Computed values

LiMg2TcN4 (lithium magnesium technetium nitride) (Pc)
functional: r²SCAN with independent particles and HSE06's gap
electronic permittivity by independent particles: 5.85
Abbe number: 10.1
spread of the onset of absorption between polarisations: 0.08 eV
limiting solar efficiency of a film 500 nm thick: 2.4 %
absorption coefficient at 589 nm: 0.00 per μm

LiSr2TcO6 (lithium strontium technetium oxide) (I4/m)
functional: r²SCAN with independent particles and HSE06's gap
electronic permittivity by independent particles: 6.15
spread of the onset of absorption between polarisations: 0.11 eV
limiting solar efficiency of a film 500 nm thick: 10.6 %
absorption coefficient at 589 nm: 0.00 per μm

BaAlSiH (P3m1)
functional: r²SCAN with independent particles and r²SCAN's gap
electronic permittivity by independent particles: 12.41
spread of the onset of absorption between polarisations: 0.00 eV

Sn2WO5 (tin tungsten oxide) (C2/m)
functional: r²SCAN with independent particles and HSE06's gap
electronic permittivity by independent particles: 4.70
Abbe number: 17.2
spread of the onset of absorption between polarisations: 0.15 eV
limiting solar efficiency of a film 500 nm thick: 0.5 %
absorption coefficient at 589 nm: 0.00 per μm